Computed values

HISS run on FrRb2TaTe4 (I-42m), (100) surface, 8.7 Å film (remark: doubtful: it includes the strain energy of another functional's geometry) finished: surface energy = 0.14 J/m2
HSE06 run on AuNiSn6 (R-3, No. 148), (11-20)-oriented surface, 12.7 Å thick (remark: doubtful: it includes the strain energy of another functional's geometry) finished: surface energy = 0.51 J/m2